{"compound": "bare a-InGaZnO₄", "system": "In atom (bonded to 2 C and N, and to O of the surface) of intact adsorbed (3-dimethylaminopropyl)dimethylindium, adsorbate coverage of 0.86 per nm²", "method": "HSE06 ΔSCF on r²SCAN+rVV10 geometries", "remark": "not checked against measurements; one small patch, and a learned potential made the glass; partly dissociated, with a bond stretched by over 18%; at best metastable, as a reacted form is lower", "core-level In 3d5/2 binding-energy shift (relative to In bonded to 3 C and N in gaseous InMe2(dmp)) [eV]": 1.72}